* zinc blende ZnS, titanium-for-zinc substitution, in its lowest form at each charge: r2SCAN (remark: not checked against measurements) algebraically smallest eigenvalue of Pij, the elastic dipole tensor, in the +1 charge state with EF at the valence-band edge (positive if the crystal expands) 4.0 eV, intermediate principal component of the defect elastic dipole in charge state +1, Fermi energy at the valence-band maximum, positive for a defect that expands the host 4.0 eV, largest principal value of the elastic dipole tensor in charge state +1 with the Fermi level at the VBM (positive for lattice expansion) 4.9 eV
* SiO2 in P42/mnm, rutile-type structure, in tension along [001], other stresses relaxed: r2SCAN (remark: past the first instability in r2SCAN) lateral strain normal to both the tensile axis and [100] at 17.5% elongation -4.0 %, lateral strain normal to both the tensile axis and [100] at 20% elongation -4.4 %, lateral strain normal to both the tensile axis and [100] at 22.5% elongation -4.8 %, lateral strain normal to both the tensile axis and [100] at 25% elongation -5.0 %, lateral strain normal to both the tensile axis and [100] at 27.5% elongation -5.3 %, lateral strain normal to both the tensile axis and [100] at 30% elongation -5.5 %
* SiC in P63mc, Cl on C's site at the Si core of the Frank partial of vacancy type, 4H polytype, Burgers vector 1/4[0001], line along ⟨11-20⟩, fault plane (0001), lowest core structure found, one defect per 12.3 Å of line: r2SCAN (remark: this method missed its lab check in Si) binding energy to the dislocation (positive = attractive) at a Fermi level 0.57 eV above the VBM 1.81 eV, binding energy to the dislocation (positive = attractive) at a Fermi level 1.74 eV above the VBM 3.71 eV
* alpha-alumina, carbon-calcium pair (C_O–Ca_Al), charge -1, spin 1, about C1 symmetry, nucleus: O with 3 Al at 1.81 to 1.98 Å and 1 Ca at 2.27 Å, 2.71 Å from the atom with the most spin: HSE06 ¹⁷O isotropic hyperfine coupling constant -12.6 MHz, ¹⁷O anisotropic HFCC A_aniso (A∥ = A_iso + 2A_aniso) -4.25 MHz, electric quadrupole interaction constant eQV_zz/h of O-17 3.17 MHz, asymmetry of the EFG tensor 0.68, site spin magnetisation (Voronoi-cell integration) 0.049 electrons, s contribution to the site's PAW-sphere spin magnetisation 0.003 electrons
* ruthenium in P63/mmc, No. 194, B-N pair (interstitial B and interstitial N), 96-site supercell, 3.53 Å apart, sharing 1 host neighbour, B beside 6 Ru, N beside 6 Ru: RPBE on rescaled r2SCAN geometries (remark: not checked against measurements; may not be converged with the cell's size) binding energy Eb (positive values indicate an attractive interaction) -0.060 eV
* dissociation of AlCl3* into AlCl2* and Cl* on the Al-terminated θ-CuAl2(001) surface precovered with 6.8 I atoms/nm², 1.46 nm² cell: r2SCAN+rVV10//rev-vdW-DF2 (remark: the same calculation in rev-vdW-DF2 missed its lab check on clean surfaces' barriers; the surface itself rearranges; the saddle has no imaginary mode on a rigid slab; the layer rearranges into a higher form than its reference, and a lower one may exist) activation energy from the adsorbed reactant 1.18 eV
* isolated slab with 8 metal-atom layers built from bulk P21/c HfO2 in the (011) orientation, with 1 × (3 O replaced by 2 N) on each face per 37 Å² cell: HSE06 on r2SCAN+rVV10 geometries (remark: not checked against measurements) change in ionization potential relative to the bare film (from the bulk VBM, averaged over both surfaces) -1.10 eV
* gas-phase abstraction from W(CH3)6 by atomic chlorine to form W(CH2)(CH3)5 and HCl: r2SCAN-D4 on a saddle from the learned potential OrbMol-v2 (remark: not checked against measurements; DFT didn't confirm this saddle) ΔEel(TS) vs. isolated reactants for the S = 1/2 path -56.0 kJ/mol
* amorphous InGaZnO4, H atom (neighbours Ga at 1.70 Å (which has 5 O), In at 1.88 Å (4 O); nearest O at 2.31 and 2.37 Å) at an O vacancy with one H 2.9 Å away (charge 0; as H on metal; the missing O was bonded to 3 In and 1 Ga; the metals nearest to the vacant site are In at 1.8 Å, In at 2.2 Å, Ga at 2.2 Å, In at 3.4 Å and In at 3.6 Å): LAK on r2SCAN geometries (remark: not checked against measurements; a learned potential made the glass; it may ionize in a larger cell; this form is never the stable one in HSE06) ¹H isotropic hyperfine coupling constant 136 MHz, ¹H hyperfine coupling tensor principal component (smallest in magnitude) 133 MHz, principal ¹H hyperfine coupling constant of intermediate magnitude 135 MHz, largest-magnitude principal value of the ¹H hyperfine tensor 140 MHz
* decomposition of surface-bound MoCl4 to surface-bound MoCl3 and Cl on Mo(321) with 10.8 coadsorbed O atoms per nm², 1.11 nm² cell: RPBE//rev-vdW-DF2 (remark: the layer rearranges into a higher form than its reference, and a lower one may exist; it may split as it lands) activation energy from the adsorbed reactant 0.37 eV
* non-crystalline In–Ga–Zn oxide with [In]:[Ga]:[Zn] = 1:1:4, O atom (bonded to 1 In and 3 Zn; 3.03 Å from the defect) at an O vacancy with one H 3.6 Å away (charge -1; as H on metal; the missing O was bonded to 2 In and 2 Zn; the metals nearest to the vacant site are In at 1.8 Å, In at 2.1 Å, Zn at 2.3 Å, Zn at 2.4 Å and In at 3.5 Å): r2SCAN (remark: such values missed their lab check; a learned potential made the glass; it may ionize in a larger cell; metals trap two of the electrons, and in HSE06 such forms are almost never as stable as charge +1; the sign means little, as η is near 1) ¹⁷O C_Q -1.93 MHz, asymmetry ηQ of the quadrupole coupling tensor 0.90
* non-crystalline In–Ga–Zn oxide with [In]:[Ga]:[Zn] = 1:1:2, In atom (bonded to 4 O; to 5 O without the defect; 2.14 Å from the defect) at an O vacancy holding one H (charge -1; as H on metal; the missing O was bonded to 2 In and 2 Zn; nearest metals Zn at 1.7 Å, Zn at 2.0 Å, In at 2.1 Å, In at 2.1 Å and In at 3.1 Å): r2SCAN (remark: such values missed their lab check, which had only other elements; a learned potential made the glass; it may ionize in a larger cell; metals trap two of the electrons, and in HSE06 such forms are almost never as stable as charge +1) C_Q (e²qQ/h) of ¹¹⁵In -185 MHz, asymmetry ηQ of the quadrupole coupling tensor 0.43
* wurtzite AlN in P63mc, Sc on Al's site next to Y on Al's site, in its lowest form at each charge: HSE06 (remark: not checked against measurements) minimum principal component of the elastic dipole tensor for q = 0 (positive = expansive) 17.9 eV, P2 (q = 0), elastic dipole tensor eigenvalue with P1 ≤ P2 ≤ P3 (positive for expansion) 29.5 eV, largest principal value of the elastic dipole tensor in charge state 0 (positive for lattice expansion) 30.2 eV
* wz-AlN:In,La with 4.17% In and 4.17% La as percentages of all cation sites, stress-free, one quasi-random Al44In2La2N48 cell, lowest unconstrained path found for polarization reversal in 48 formula units: r2SCAN+rVV10 volume per cation site (TS) 22.32 Å^3, c/a at the transition state 1.627, calculated Eg (at the transition state) 3.45 eV
* atomic layer deposition (thermal) of copper on Cu(111) from Cu(hfac)2 and then Si2H6, doses: 10 Pa for 2 s then 100 Pa for 10 s, with 5 s purges, hfac: hexafluoroacetylacetonate: a mean-field microkinetic model on RPBE//rev-vdW-DF2 (worse than guessing on published processes) (remark: this model missed its lab check; the precursor already loosens a ligand as it lands; the model has no sink for the precursor's carbon, so any that stays limits growth; no growth of Cu, with solid Cu15Si4 favoured; that may be false, as this functional puts deposition too far uphill) net Cu gain per ALD cycle at a substrate temperature of 100 °C 0.00 atoms/nm², net Cu gain per ALD cycle at a substrate temperature of 200 °C 0.00 atoms/nm²
* aluminum in Fm-3m, No. 225, dissolved Co: optB86b-vdW on r2SCAN geometries (remark: the same calculation in r2SCAN missed its lab check on differences between solutes) equilibrium activation enthalpy of vacancy-assisted diffusion, with its most stable site as the zero of energy 1.87 eV
* rhodium silicide in Pnma, No. 62, indium-for-silicon substitution, rich limits set by the pure elements or spontaneous vacancies, ignoring other compounds: r2SCAN (remark: not checked against measurements) In impurity formation energy in the Rh-rich limit, referenced to bulk In 0.17 eV, In impurity formation energy in the Si-rich limit, referenced to bulk In 1.86 eV
* TaN(100) (cubic, clean, distorted), surface Ta atom (bonded to 5 N, and to C of the adsorbate; 2.6 Å below the adsorbate-free surface's top heavy atom) beside reacted CF2 (split into C (on N and Ta) and 2 × F (on Ta)), coverage 0.65 per nm²: RPBE ΔSCF on r2SCAN+rVV10 geometries (remark: its lab check passed, but had no case like this; the thin slab distorts; the surface is metastable, as it has a lower form; the slab is probably too thin, so it may be 0.4 eV off; its calibration, in a metal, may not carry over; other products may be lower) Ta 4f7/2 core-level binding energy relative to EF (calibrated against one experimental peak) 23.30 eV
* near-interfacial V_O defect with one S atom added, a-HfO2 on a-SiO2, 0.3 Å into the amorphous HfO2 from interface 1: HISS (remark: one site in one model; includes a wider rearrangement of the stack; the same calculation in HSE06 missed its lab check) +2/0 CTL referenced to the VBM of amorphous HfO2 2.12 eV
* TaB2 in P6/mmm, C migration by the interstitial mechanism, at the highest saddle for diffusion in three dimensions, C next to 3 B: r2SCAN (remark: the real crystal is probably full of vacancies, unlike this ideal one) QTAIM atomic charge q(C) -2.02 e, QTAIM atomic basin volume of C 8.9 Å^3
* c-indium oxide, boron-for-indium substitution, C2-symmetric In site, charge +2, B relaxed off the site, no free-carrier scattering, 1e20 defects/cm³: r2SCAN + T-matrix and Boltzmann transport (remark: this method missed its lab check on dopants that give free carriers; the defect's scattering is probably a little low) κL at 200 K 14.3 W/mK, κL at 400 K 7.56 W/mK, κL at 600 K 5.40 W/mK
* MoF5 adsorbed on Si-terminated tetragonal MoSi2(112) precovered with 5.6 I per nm², 1.24 nm² cell: rev-vdW-DF2 (remark: the surface itself rearranges; the layer rearranges into a higher form than its reference, and a lower one may exist; the search may have missed a lower arrangement of the layer) minimum bond length from adsorbed-species fluorine to surface silicon 1.70 angstrom, longest intra-adsorbate Mo-F bond length 2.26 angstrom
* non-crystalline In–Ga–Zn oxide with [In]:[Ga]:[Zn] = 3:2:1, O atom (bonded to 3 In; 3.33 Å from the defect) at interstitial H (charge -1; as a hydroxyl; nearest metals Ga at 2.5 Å, In at 2.7 Å, In at 2.9 Å, In at 2.9 Å and In at 3.0 Å): r2SCAN (remark: not checked against measurements; a learned potential made the glass; it may ionize in a larger cell; metals trap two of the electrons, and in HSE06 such forms are almost never as stable as charge +1; includes a lasting rearrangement of the glass; without the cell's charged background, about 0.2 eV higher per unit of positive charge; with the core hole its sign may differ) O 1s binding energy shift in the initial-state approximation, relative to the O mean in the pristine film -0.20 eV, initial-state ΔBE(O 1s) vs. the same atom without the defect -0.06 eV
* gaseous Co(CO)2(NO)(NMe3), name: dicarbonyl(nitrosyl)(trimethylamine)cobalt: binary-encounter-Bethe (BEB) theory on G0W0 levels//ωB97X-D3(BJ) (remark: not checked against measurements; spin-contaminated) total cross section for ionization by electron impact at 8 eV 0.0923 Å², total cross section for ionization by electron impact at 10 eV 0.730 Å², total cross section for ionization by electron impact at 12 eV 1.51 Å², total cross section for ionization by electron impact at 15 eV 2.89 Å², total cross section for ionization by electron impact at 20 eV 7.39 Å², total cross section for ionization by electron impact at 30 eV 15.0 Å²